{"compound": "bare W(110)", "system": "tetrakis(dimethylamido)hafnium adsorbed on a full inhibitor layer of aniline (bound by aniline → C6H6N* + ½ H2; 2.0 per nm²), 1.48 nm² cell", "method": "rev-vdW-DF2//r²SCAN+rVV10", "remark": "not checked against measurements; its electronic state is in doubt", "molecular adsorption energy (negative if bound) [eV]": -0.84}